polar orthorhombic (Pca21) Hf0.5Zr0.5O2 with Ti on 6.25% of the cation sites, (001) film at 0% biaxial strain, one quasi-random Hf15Zr15Ti2O64 cell, uniform polarization reversal with oxygen crossing the cation planes, through Pbcm | DFT-r2SCAN (remark: the same calculation in r2SCAN+rVV10 missed its lab check; real films switch at far lower fields) | Ec (intrinsic, max. path slope, forward) 15.5 MV/cm | ideal coercive field from the steepest point of the switching energy profile, backward 15.6 MV/cm
wurtzite AlN with 2.08% B on the cation sublattice, stress-free, single Al₄₇BN₄₈ special quasirandom structure, collective polarization reversal through the hexagonal-BN-like intermediate | DFT (LDA) (remark: the same calculation in r2SCAN+rVV10 missed its lab check; real films switch at far lower fields) | Ec (intrinsic, max. path slope, forward) 29.3 MV/cm | ideal coercive field from the steepest point of the switching energy profile, backward 29.3 MV/cm